First-principles data

A zinc dopant on a copper site (next to 6 Cu and 6 Ti) in TiCuAl2 (R-3m, rhombohedral) (on 1 of 8 sublattice sites) was studied in r2SCAN, where its lattice constant a equals 2.839 Å, its length of lattice vector c equals 52.38 Å, its ⟨d⟩ from the doped site to its 12 NNs equals 2.783 Å and its relative variation of the volume per atom equals 0.801 %. CrN (I4/mmm, tetragonal) was studied in r2SCAN, where its lattice constant a equals 2.942 Å and its length of lattice vector c equals 4.135 Å. Within PBEsol, Lu substituting for Nb in Ca2Nb2O7 (Fd-3m) (1 in 8) is found to have a lattice constant a of 10.44 Å, a ⟨d⟩ from the doped site to its 6 NNs of 2.157 Å and a relative variation of the volume per atom of 1.024 %. Within r2SCAN, F substituting for O (site 4 of 8) in HfTa2TiO8 (Cm) (1 in 24) is found to have a lattice constant a of 10.69 Å, a unit-cell parameter b of 3.890 Å, a length of lattice vector c of 8.047 Å, a ⟨d⟩ from the doped site to its 3 NNs of 2.181 Å and a relative variation of the volume per atom of 0.286 %.